First-principles data

PET-OMat-S (machine-learned potential) run on orthorhombic Ba2PN3 [Cmcm, #63], (110) surface plane, 16.4-Å-thick slab finished: E_surf = 0.64 J m⁻²
DFT-PBEsol run on MnRuNiGa [F-43m], neutral Ru-on-Ga antisite, 32-atom cell, from the pure elements (remark: doubtful: the cells may be in different spin or electronic states, so their differences needn't come from the stated change) finished: energy of formation = 2.56 eV
PET-OMat-S (machine-learned potential) run on Hf3Ru4Ge [Pmmm], Si substituting for Ge, 1 in 4 finished: substitution energy = -0.47 eV
sX-LDA run on rhombohedral GaAl6Sb7 [R3m, #160], neutral V_Sb (site 7 of 7), cell size N_atoms = 42 (remark: doubtful) finished: total spin magnetic moment of the cell = 0.500 Bohr magnetons, highest spin moment of any atom = 0.056 Bohr magnetons
PBEsol+D3(BJ) run on NaBaAgSnSe4 [I-4], Ca substituting for Na, 1 in 4 finished: theoretical largest energy gap near the Fermi level = 0.764 eV, theoretical gap between the highest occupied and lowest unoccupied levels = 0.000 eV
r²SCAN+SOC run on monoclinic V5GaGe2 [C2/c, #15], neutral Ge_Ga, cell size N_atoms = 32 finished: DOS within ~0.4 eV of EF = 0.753 states/eV per atom
optPBE-vdW run on tetragonal Ni9Zn2Sb [P4/mmm, #123], Pb_Sb, 1 out of 4 (remark: doubtful: it includes the strain energy of another functional's geometry) finished: substitution energy = 1.20 eV
DFT (LDA) run on rhombohedral GaAl2BAs4 [R3m, #160], neutral As_Al (site 2 of 2), 32-atom supercell, elemental reference states (remark: doubtful: it includes the strain energy of another functional's geometry) finished: energy of formation = 2.22 eV
DFT-PBEsol run on monoclinic SiO2 [C2, #5], Sb_Si (site 4 of 4), doped with 5% antimony finished: total spin magnetic moment of the cell = 1 Bohr magnetons, highest spin moment of any atom = 0.196 Bohr magnetons
DFT-PBEsol run on La9Ga4 [I4/m], (110) surface, 8.6 Å film finished: E_surf = 1.03 J m⁻²
hybrid DFT (HSE06) run on trigonal Ni2Au3CuSn6 [P-31m, #162], Li_Au (next to 2 Ni and 6 Sn), 1 out of 9 finished: DOS within ~0.4 eV of EF = 0.314 states/eV per atom
DFT-PBEsol run on tetragonal CaHf2Ir2 [I4/mmm, #139] finished: formation energy = -0.69 eV atom⁻¹
PET-MAD-S 1.6 (machine-learned potential) run on tetragonal Ta8W [I4/mmm, #139], neutral N_i, supercell size: 27 atoms, chemical potential limit: W-rich finished: energy of formation = -2.89 eV
hybrid DFT (HSE06) run on A15 Nb3Ir, Re_Ir, 1 out of 8 finished: DOS within ~0.4 eV of EF = 0.455 states/eV per atom
DFT (r2SCAN) run on tetragonal PdNi4AlP [P4/mmm, #123] finished: DOS within ~0.4 eV of EF = 0.277 states/eV per atom
hybrid DFT (HSE06) run on orthorhombic Nb2Co3Cu [Ama2, #40], (010) surface plane, 8.2-Å-thick slab (remark: doubtful: it includes the strain energy of another functional's geometry) finished: E_surf = 2.27 J m⁻²
DFT (LDA) run on rhombohedral ScBiSe3 [R3m, #160], Ti_Sc, doped with 14.3% titanium finished: total spin magnetic moment of the cell = 1 Bohr magnetons, highest spin moment of any atom = 0.900 Bohr magnetons
r²SCAN+D3(BJ) run on monoclinic TaW3S7Se [Cm, #8], neutral W_i, 24-atom supercell, elemental reference states (remark: doubtful: the cells may differ in a second way, such as a distortion that only some of them made, so their differences needn't come from the stated change) finished: energy of formation = 1.54 eV
HLE17 run on rhombohedral ScAsO3 [R3m, #160], neutral Ne_i, cell size N_atoms = 35 finished: theoretical largest energy gap near the Fermi level = 4.380 eV, theoretical gap between the highest occupied and lowest unoccupied levels = 4.380 eV
SG4 run on tetragonal Sc2ZnAl2 [P4/mbm, #127], (100) surface plane, 9.8-Å-thick slab (remark: doubtful: it includes the strain energy of another functional's geometry) finished: E_surf = 1.67 J m⁻²
DFT (r2SCAN) run on alpha-Y2NCl3, Br_Cl (3-fold site), 1 out of 12 finished: substitution energy = 0.62 eV
AM05 run on Heusler Co2FeSi, Pt_Co, 1 out of 16 finished: DOS within ~0.4 eV of EF = 1.169 states/eV per atom, spin polarization ratio near the Fermi energy = -66.79 %, total spin magnetic moment of the cell = 40.32 Bohr magnetons, highest spin moment of any atom = 2.670 Bohr magnetons
MGGAC run on CsO4Br [I41/amd], (001) surface, 18.5 Å film finished: ionization potential (IP) = 7.93 eV
DFT-PBEsol run on NiAs-type NiS, (10-10) surface plane, 11.8-Å-thick slab finished: E_surf = 0.64 J m⁻²
hybrid DFT (HSE06) run on AgHg2InS4 [Cm], (010) surface, 6.2 Å film (remark: doubtful: it includes the strain energy of another functional's geometry) finished: E_surf = 0.21 J m⁻²
vdW-DF-cx run on cubic Sr8N4O [F-43m, #216], (001) surface plane, 5.4-Å-thick slab finished: workfunction = 0.77 eV
DFT (r2SCAN) run on Nb6WIr [Amm2], Ti substituting for Nb (site 1 of 4), 1 in 24 finished: unit cell dimension a = 4.570 Å, lattice parameter b = 6.491 Å, c-axis lattice parameter = 9.184 Å, ⟨d⟩ from the doped site to its 8 NNs = 2.820 Å, per-atom volume change ΔV/V0 = -0.227 %
HSEsol run on VTeSe4 [C2/m], sheet, 3 layers finished: magnetic moment = 0.17 μB/atom
DFT-PBEsol run on hexagonal Sc3Zn4Si2 [P-62m, #189], (10-10) surface plane, 22.2-Å-thick slab finished: DOS within ~0.2 eV of EF = 0.380 states/eV per atom
DFT-PBEsol run on hexagonal La2O3 [P-3m1], H substituting for O (4-fold site), 1 in 27 finished: theoretical largest energy gap near the Fermi level = 3.677 eV, theoretical gap between the highest occupied and lowest unoccupied levels = 0.000 eV; vs measured: undoped La2O3 (P-3m1): band gap 5.9 eV
DFT (r2SCAN) run on triclinic HgZn5Se6 [P1, #1], Cu_Zn (site 1 of 5), 1 out of 20 (remark: doubtful) finished: substitution energy = 1.75 eV
DFT-PBEsol run on trigonal SrBeAsH [P3m1, #156], (11-20) surface plane, 5.9-Å-thick slab finished: ionization potential (IP) = 4.15 eV